First-principles data

PBEsol run on B6Sb5P (P31m, no. 157), +3% [11-20]/[0001] shear strain (remark: doubtful) finished: mean electronic relative permittivity = 11.23, long-wavelength refractive index (mean over directions) = 3.351